Computed values

- tetragonal ZnAuY2 [P4/mmm]: MS-PBEl near-Fermi-level density of states (DOS, window half-width ≈ 0.4 eV) 0.639 states/eV per atom
- HfNb4MoN6 [R3], Bi substituting for Hf, 1 in 4: r²SCAN near-Fermi-level density of states (DOS, window half-width ≈ 0.4 eV) 0.203 states/eV per atom
- monoclinic Sc4Y [C2/m]: DFT-LDA near-Fermi-level density of states (DOS, window half-width ≈ 0.4 eV) 1.856 states/eV per atom
- IrNi2Ge [P4/mmm], Cu substituting for Ir, 1 in 8: AM05 near-Fermi-level density of states (DOS, window half-width ≈ 0.4 eV) 0.836 states/eV per atom
- alpha-W: r²SCAN near-Fermi-level density of states (DOS, window half-width ≈ 0.4 eV) 0.409 states/eV per atom, GH 158.2 GPa, polycrystalline Young's modulus (Hill) 408.1 GPa, c11 553.6 GPa, c12 207.9 GPa, c44 149.2 GPa [observed: shear modulus = 160.6 GPa (293 K), Young's modulus = 410 GPa (bcc, 293 K), C11 = 501 GPa (cubic, single crystal, 293 K), C12 = 198 GPa (bcc, single crystal, 298 K), C44 = 153 GPa (single crystal)]
- C49 TiSi2 [Cmcm], Ag substituting for Si (12-fold site), 1 in 20: r²SCAN near-Fermi-level density of states (DOS, window half-width ≈ 0.4 eV) 0.299 states/eV per atom
- tetragonal VNb7 [I4/mmm], neutral Nb-site vacancy (next to 12 Nb and 2 V), 32-atom supercell: vdW-DF2 near-Fermi-level density of states (DOS, window half-width ≈ 0.4 eV) 1.427 states/eV per atom
- trigonal Mo5NbTaP7 [P3m1], Cl on the P site (site 2 of 7), 1 out of 21: mBEEF near-Fermi-level density of states (DOS, window half-width ≈ 0.4 eV) 0.447 states/eV per atom
- hexagonal Au2Nb [P6/mmm], Si on the Au site, 1 out of 18: GGA-PBEsol near-Fermi-level density of states (DOS, window half-width ≈ 0.4 eV) 0.556 states/eV per atom
- tetragonal ZrHfCN [I-4m2], neutral Hf-site vacancy (next to 4 C and 2 N), 32-atom supercell: r²SCAN near-Fermi-level density of states (DOS, window half-width ≈ 0.4 eV) 0.221 states/eV per atom
- cubic OsLaRb2O6 [Fm-3m], Ba on the La site, 1 out of 4: r²SCAN near-Fermi-level density of states (DOS, window half-width ≈ 0.4 eV) 0.410 states/eV per atom
- orthorhombic Cr3V13 [Amm2], neutral interstitial H atom, 32-atom supercell: r2SCAN+rVV10 near-Fermi-level density of states (DOS, window half-width ≈ 0.4 eV) 1.254 states/eV per atom